Ca4Zr3O10 (I4/mmm)
functional: DFT (PBEsol)
hole mass (harmonic mean over directions): 1.382 m_e
median energy of the optical transitions: 7.337 eV

Y4InGaN2 (P-6m2)
functional: PET-OMat-S (machine-learned potential)
shear modulus (Hill average): 53.35 GPa
Young's modulus (Hill average): 131.7 GPa
elastic constant C11: 159.1 GPa
elastic constant C12: 47.97 GPa
elastic constant C13: 42.96 GPa
elastic constant C33: 156.7 GPa